compound & space group & functional & result \\
\hline
MgMn5As4 & P-3m1 & DFT (r2SCAN) & density 5.21 g/cm^3; energy of cohesion 3.41 eV atom⁻¹ \\
orthorhombic strontium rhenium oxide SrReO$_{3}$ & #62 & a study of an altermagnet's splitting in HSE06 (with r²SCAN's k-mesh correction) & HSE06-calculated average altermagnetic (AM) splitting of opposite-spin bands 0.009 eV \\